| formula | symmetry | case | theory | remark | result |
|---|---|---|---|---|---|
| Cl on Sb's site in free-standing monolayer antimonene (buckled honeycomb) | - | - | r2SCAN+rVV10 | the same atoms are lower as another defect; such values missed their lab check | transition level above valence band (0/-1) 1.35 eV; transition level below conduction band (0/-1) 0.15 eV; transition level relative to the vacuum level (0/-1) -3.72 eV |
| β-trisilicon tetranitride | - | Au at an interstitial site (Au_{i}), spin magnetic moments of 1 and 0 μB in charge states -2 and -3, respectively | HSE06 | one charge is never the lowest (negative U) | transition level above valence band (-2/-3) 5.02 eV; transition level below conduction band (-2/-3) 0.75 eV |
| an adatom of H on free-standing monolayer WSe2 (2H) under 2% biaxial tension | - | - | r2SCAN+rVV10 + SOC | the same atoms are lower as another defect; such values missed their lab check | transition level above valence band (+1/0) 0.57 eV; transition level below conduction band (+1/0) 0.60 eV; transition level relative to the vacuum level (+1/0) -4.60 eV; transition level above valence band (0/-1) 1.29 eV; transition level below conduction band (0/-1) -0.13 eV; transition level relative to the vacuum level (0/-1) -3.87 eV |
| oxygen interstitial (O_i) in amorphous In-Zn oxide with In:Zn = 2:1 | - | at a site where it rests at charge 0 as a peroxide ion, with O bonded to In at 2.18 Å, In at 2.28 Å, In at 2.38 Å, In at 2.59 Å, and O bonded to In at 2.23 Å, In at 2.33 Å, In at 2.49 Å | HSE06 (relaxed in HSE06) | a learned potential made the glass; not checked against measurements, and a related check on crystals missed; one site in one model | transition level above valence band (0/-2) 1.30 eV |
| Au on N's site in free-standing monolayer h-BN | - | - | HSE06 | such values missed their lab check | transition level above valence band (+2/+1) -0.87 eV; transition level relative to the vacuum level (+2/+1) -7.44 eV; transition level above valence band (+1/0) 1.46 eV; transition level relative to the vacuum level (+1/0) -5.11 eV; transition level above valence band (0/-1) 5.21 eV; transition level relative to the vacuum level (0/-1) -1.36 eV |
| 4H-carborundum | - | Ti at an interstitial site (Ti_{i}), spin magnetic moments of 0 and 1 μB in charge states +4 and +3, respectively | HISS | an unsure charge correction; this method missed its lab check | transition level above valence band (+4/+3) 0.21 eV; transition level below conduction band (+4/+3) 3.47 eV |
| zinc-blende SiGe | - | Hg replacing Si (Hg_{Si}), ordered phase of the alloy, minimum-energy defect configuration at each q | r²SCAN | not checked against measurements | transition level above valence band (-1/-2) 0.48 eV; pressure coefficient of the transition level's height above the valence band (-1/-2) 3 meV/GPa; pressure coefficient of the transition level's depth below the conduction band (-1/-2) -20 meV/GPa |
| t-hafnium(IV) oxide | - | B replacing O (B_{O}) | HSE06 | an unsure finite-size correction; the host's gap may be too narrow | transition level above valence band (+5/-3) 4.56 eV; transition level below conduction band (+5/-3) 1.76 eV |
| interstitial sulfur embedded within a suspended 2H-phase WS2 monolayer subjected to 4% equibiaxial tension | - | - | HSE06 | the same atoms are lower as another defect; a charge is only barely stable; such values missed their lab check | transition level above valence band (+1/0) 0.02 eV; transition level below conduction band (+1/0) 1.36 eV; transition level relative to the vacuum level (+1/0) -5.87 eV |
| elemental silicon | - | Na at an interstitial site adjacent to substitutional Pt (Na_{i}–Pt_{Si}), spin magnetic moments of 0 and 1 μB in charge states +1 and 0, respectively | HISS | the spin is unsure; this method missed its lab check | transition level above valence band (+1/0) 0.65 eV; transition level below conduction band (+1/0) 0.77 eV |
| Se on Hf's site in free-standing monolayer 1T-HfSe2 | - | - | HSE06 | such values missed their lab check | transition level above valence band (0/-2) 1.42 eV; transition level below conduction band (0/-2) -0.06 eV; transition level relative to the vacuum level (0/-2) -4.71 eV |
| ZrO2 | Pca21 | Pd on Zr's site | DD-RSH-CAM | less sure for a partly filled d or f shell | transition level above valence band (-2/-3) 4.50 eV; transition level below conduction band (-2/-3) 1.97 eV; transition level above valence band (-3/-4) 5.09 eV; transition level below conduction band (-3/-4) 1.38 eV |
| rhombohedral aluminium trifluoride | - | N at an interstitial site (N_{i}) | HSE06 | a lower state may be missing; the guest may have taken a host atom's site; the carriers may be the host's own; a charge may not be stable; the host's gap may be too narrow; this method missed its lab check | transition level above valence band (+3/+1) 2.08 eV; transition level below conduction band (+3/+1) 8.45 eV |
| vacancy of Mo beside O on S's site in free-standing monolayer 2H-MoS2 | - | - | HSE06 | a charge is only barely stable; such values missed their lab check | transition level above valence band (+1/0) 0.01 eV; transition level below conduction band (+1/0) 2.21 eV; transition level relative to the vacuum level (+1/0) -6.36 eV |
| wurtzite beryllium monoxide | - | H at an interstitial site (H_{i}), lowest formation energy configuration for each q | r²SCAN | not checked against measurements | transition level above valence band (+1/-1) 4.65 eV; pressure coefficient of the transition level's height above the valence band (+1/-1) 6 meV/GPa; pressure coefficient of the transition level's depth below the conduction band (+1/-1) 43 meV/GPa |
| cristobalite-like GeSe2 | I-42d | Mg on Ge's site | HSE06 | the host's gap may be too narrow | transition level above valence band (0/-2) 1.09 eV; transition level below conduction band (0/-2) 1.39 eV |